At the RPBE on rescaled r²SCAN geometries level, B trapped at a vacancy of Al in TiAl3 (space group I4/mmm) (the lowest of the inequivalent Al sites, B next to 4 Ti and 8 Al) (remark: not checked against measurements) shows a binding energy Eb between the vacancy and the B interstitial (zero-point vibrations omitted, positive if binding is favourable) of 1.54 eV and an energy released when the vacancy captures an interstitial B atom (positive if exothermic, with r²SCAN zero-point correction) of 1.61 eV. According to r²SCAN+rVV10 on rescaled r²SCAN geometries, the V_N–B complex in tantalum mononitride (TaN) (space group P-6m2) (B next to 6 Ta) (remark: not checked against measurements) has a binding energy Eb between the vacancy and the B interstitial (zero-point vibrations omitted, positive if binding is favourable) of 7.76 eV and an energy released when the vacancy captures an interstitial B atom (positive if exothermic, with r²SCAN zero-point correction) of 7.75 eV. According to r²SCAN, the V_Sc–B complex in scandium trialuminide (Al3Sc) (space group Pm-3m) (B next to 4 Al and 1 Sc) (remark: not checked against measurements; a site further from the vacancy may bind it more) has a binding energy Eb between the vacancy and the B interstitial (zero-point vibrations omitted, positive if binding is favourable) of 0.01 eV and an Eb of interstitial B to the vacancy (with ZPE, Eb > 0 for attraction) of 0.03 eV. According to PBEsol on rescaled r²SCAN geometries, the V_Al–B complex in nickel monoaluminide (NiAl) (space group Pm-3m) (B next to 8 Ni and 6 Al) (remark: not checked against measurements; the lone vacancy reconstructs, with one Ni atom moved from its own site to a site of Al) has a binding energy Eb between the vacancy and the B interstitial (zero-point vibrations omitted, positive if binding is favourable) of 2.88 eV and an energy released when the vacancy captures an interstitial B atom (positive if exothermic, with r²SCAN zero-point correction) of 2.97 eV. At the r²SCAN level, the V_Ti–B complex in titanium aluminide (TiAl) (space group P4/mmm) (B next to 4 Ti and 8 Al) (remark: not checked against measurements; run without spin, though r2SCAN would give the crystal moments) shows a binding energy Eb between the vacancy and the B interstitial (zero-point vibrations omitted, positive if binding is favourable) of 0.23 eV. According to RPBE on rescaled r²SCAN geometries, the V_Ta–B complex in tantalum monocarbide (TaC) (space group Fm-3m) (B next to 3 C) (remark: not checked against measurements) has a binding energy Eb between the vacancy and the B interstitial (zero-point vibrations omitted, positive if binding is favourable) of 3.08 eV and an energy released when the vacancy captures an interstitial B atom (positive if exothermic, with r²SCAN zero-point correction) of 3.10 eV. According to r²SCAN+rVV10 on rescaled r²SCAN geometries, B trapped at a vacancy of Si in RhSi (space group Pnma) (B next to 6 Rh and 2 Si) (remark: not checked against measurements) has a binding energy Eb between the vacancy and the B interstitial (zero-point vibrations omitted, positive if binding is favourable) of 2.57 eV and an energy released when the vacancy captures an interstitial B atom (positive if exothermic, with r²SCAN zero-point correction) of 2.60 eV. At the r²SCAN+rVV10 on rescaled r²SCAN geometries level, the V_Al–B complex in Ti2AlC (space group P6_3/mmc) (B next to 4 Al and 4 Ti) (remark: not checked against measurements) shows a binding energy Eb between the vacancy and the B interstitial (zero-point vibrations omitted, positive if binding is favourable) of 0.96 eV and an energy released when the vacancy captures an interstitial B atom (positive if exothermic, with r²SCAN zero-point correction) of 0.99 eV. At the r²SCAN level, B trapped at a vacancy of Al in RhAl (space group Pm-3m) (B next to 4 Rh and 1 Al) (remark: not checked against measurements) shows a binding energy Eb between the vacancy and the B interstitial (zero-point vibrations omitted, positive if binding is favourable) of 2.84 eV and an Eb of interstitial B to the vacancy (with ZPE, Eb > 0 for attraction) of 2.90 eV. According to RPBE on rescaled r²SCAN geometries, the V_Ti–B complex in titanium monosilicide (TiSi) (space group Pnma) (B next to 3 Si and 6 Ti, host Si displaced off the lattice sites) (remark: not checked against measurements) has a binding energy Eb between the vacancy and the B interstitial (zero-point vibrations omitted, positive if binding is favourable) of 1.12 eV and an energy released when the vacancy captures an interstitial B atom (positive if exothermic, with r²SCAN zero-point correction) of 1.14 eV. At the PBEsol on rescaled r²SCAN geometries level, B at a vacancy trap site in tungsten (W) (space group Im-3m) (B next to 5 W) (remark: not checked against measurements) shows a binding energy Eb between the vacancy and the B interstitial (zero-point vibrations omitted, positive if binding is favourable) of 2.92 eV and an energy released when the vacancy captures an interstitial B atom (positive if exothermic, with r²SCAN zero-point correction) of 3.00 eV. According to PBEsol on rescaled r²SCAN geometries, B at a vacancy trap site in ruthenium metal (Ru) (space group P6_3/mmc) (B next to 8 Ru) (remark: not checked against measurements) has a binding energy Eb between the vacancy and the B interstitial (zero-point vibrations omitted, positive if binding is favourable) of 2.07 eV and an energy released when the vacancy captures an interstitial B atom (positive if exothermic, with r²SCAN zero-point correction) of 2.16 eV.